Computed values

Compound & Case & Functional & Remark & Core-level Ti 2p3/2 binding-energy shift (relative to Ti bonded to 4 O in gaseous Ti(OiPr)4, after adding the adsorbate-free surface's work function) [eV] \\
\hline
TiSi$_2$(001) (Strukturbericht C54, clean surface) & Ti atom (bonded to 4 O, and to 2 Si of the surface) of intact adsorbed Ti(OiPr)4, coverage 0.64 per nm² & RPBE ΔSCF on r2SCAN+rVV10 geometries & not checked against measurements; the thin slab distorts; the surface is metastable, as it has a lower form; less sure for a transition metal in a compound & -3.10 \\